Sn2SSe3 (Cm), sheet, 1 layer; r²SCAN+D3(BJ) (remark: doubtful); electron affinity (EA) 5.2 eV
ordered Cd$_{0.5}$Zn$_{0.5}$O(0 1 0) surface (#31), film 18.3 angstroms in thickness; HSE03; electron affinity (EA) 5.5 eV
AlAsGaN(11$\bar{2}$0) surface (#160), film 7.1 angstroms in thickness; PBEsol; electron affinity (EA) 4.6 eV
t-HfO$_2$(1 0 0) surface, film 7.1 angstroms in thickness; LAK; electron affinity (EA) 1.8 eV; vs experiment: HfO2 (phase not stated): electron affinity = 2.5 eV
MoS$_6$W$_2$, neutral molybdenum-on-sulfur antisite (next to 2 Mo and 1 W) in a sheet, supercell size: 27 atoms; PBE (remark: doubtful); electron affinity (EA) 4.8 eV
anatase O$_2$Ti(1 1 0) surface (#141), film 6.7 angstroms in thickness; PBEsol; electron affinity (EA) 4.3 eV; vs experiment: O2Ti (anatase, I41/amd): electron affinity = 3.9 eV
AlGaO$_3$, slab model of the (100) surface, approximately 12 Å thick, indexed in the ordered unit cell, with Sc on the outermost Al sites; PBEsol; electron affinity (EA) 3.1 eV
InS (#160), ultrathin sheet, 4 ML; LDA; electron affinity (EA) 5.2 eV
F$_4$V, oxygen replacing fluorine (1-fold site) in a sheet, doped with 12.5% oxygen; LDA (remark: doubtful); electron affinity (EA) 7.5 eV
scheelite-type GeO$_4$Zr(0 0 1) surface, film 10.7 angstroms in thickness; HSE06@PBE; electron affinity (EA) 3.3 eV
Al$_3$AsNP(11$\bar{2}$0) surface (#156), film 7.3 angstroms in thickness; LAK; electron affinity (EA) 3.6 eV
ClH$_4$Rb$_5$(0 0 1) surface (#139), film 12.4 angstroms in thickness; HSE06@PBE; electron affinity (EA) 0.7 eV
MgPbSeTe(11$\bar{2}$0) surface (#160), film 4.3 angstroms in thickness; r2SCAN; electron affinity (EA) 3.1 eV
GeSb2Te4 (R3m), sheet, 1 layer; HSE06 (remark: doubtful); electron affinity (EA) 4.2 eV
InN$_3$ScY, slab model of the (010) surface, approximately 7 Å thick, indexed in the ordered unit cell, with Ga on the outermost Y sites; PBE; electron affinity (EA) 4.2 eV
ordered WS$_{1.2}$Se$_{0.8}$ (#8), ultrathin sheet, 1-layer-thick film; LDA; electron affinity (EA) 4.0 eV
WRuO4 (P-421m), (100) surface, 4.8 Å film; r2SCAN; electron affinity (EA) 4.9 eV
CaLiP(10$\bar{1}$0) surface (#189), film 6.0 angstroms in thickness; HSE06@PBE; electron affinity (EA) 2.1 eV
α-cristobalite-like CO$_2$(0 0 1) surface, film 4.2 angstroms in thickness; PBE; electron affinity (EA) 3.8 eV
6H-CdI2 (P3m1), sheet, 2 layers; PBEsol+D3(BJ); electron affinity (EA) 3.9 eV
Zr2IrAuSn2 (R3m), (11-20) surface, 4.5 Å film; PBEsol; electron affinity (EA) 4.0 eV
ordered Sc$_{0.5}$In$_{0.5}$N(1 1 0) surface (#123), film 11.4 angstroms in thickness; SCAN; electron affinity (EA) 3.5 eV
Mg2SnBr6, neutral Sn-on-Mg antisite in a sheet, 27-atom cell; PBE0@PBE; electron affinity (EA) 2.9 eV
F$_2$Sr, slab model of the (110) surface, thickness of about 8 Å, with substitution of the outermost Sr by Ba; optB88-vdW; electron affinity (EA) 1.0 eV